First-principles data

Hf₂Fe₃Pt [P6₃/mmc] | GGA-PBEsol (remark: doubtful) | electronic density of states near the Fermi level (within about 0.4 eV) 0.962 states/eV per atom | maximum spin magnetic moment on a single atom 1.566 Bohr magnetons
Zr4AuN3 [P63/mmc], neutral N vacancy (site 2 of 2), 48-atom cell, from the pure elements | GGA-PBEsol | formation enthalpy 3.93 eV
Co₂PtNi₈(001) slab [C2/m], 10.7 Å thick | BEEF-vdW (remark: doubtful: it includes the strain energy of another functional's geometry) | surface formation energy 2.45 J/m^2
germanium(II) telluride (GeTe) [C2/m] | SCAN+rVV10 | electronic density of states near the Fermi level (within about 0.4 eV) 0.276 states/eV per atom